First-principles data

C_i near SiO2 on polar-face 4H-SiC (model 3), 5.4 Å into 4H-SiC from interface 2, C face (000-1) of 4H-SiC against SiO2, bonded to 1 C + 2 Si at charge +2 and to 4 Si at charge -2; HSE06 hybrid DFT (remark: one site in one model; the defect moves or rebonds away from this site; its depth differs with its charge; this method missed its lab check); U_eff (q = -1) 0.31 eV